DFT results

Co-Pd-Au-Sn compound CoPd₃Au₂Sn₈ [Pm]; r²SCAN+rVV10; density of states within about 0.4 eV of the Fermi level: 0.384 states/eV per atom
Ti-Co-Cu-Ag compound Ti₂Co₄CuAg [P4/mmm], at p = 10 GPa; r2SCAN (remark: doubtful); density of states within about 0.4 eV of the Fermi level: 0.435 states/eV per atom; spin polarisation near the Fermi level: -66.37 %; largest spin moment on one atom: 1.105 μB
Ge₃Bi₂Se₆ [R3m], at p = 1 GPa; rev-vdW-DF2; density of states within about 0.4 eV of the Fermi level: 0.215 states/eV per atom
TaTiAl10 [R-3], -1.5% biaxial strain in the (11-20) plane; LAK; density of states within about 0.4 eV of the Fermi level: 0.394 states/eV per atom